compound  system  method  remark  vibrational frequency of Cl in the fixed host (lower of two modes across the path) [cm⁻¹]  vibrational frequency of Cl in the fixed host (higher of two modes across the path) [cm⁻¹]
the transition state for diffusion of Cl into the Al-terminated Al3Ti(110) surface  1.4 Cl atoms/nm², between its most stable site on the surface and that 2.15 to 5 Å deep  rev-vdW-DF2  the saddle leads to a state with a displaced host atom  226  327